First-principles data

- hexagonal LiMnBO₃, Pb atom occupying a Li lattice site, 1 in 6: hybrid DFT (HSE06) (remark: not the ground state; doubtful) computed largest eigenvalue gap in the neighborhood of the Fermi level 1.803 eV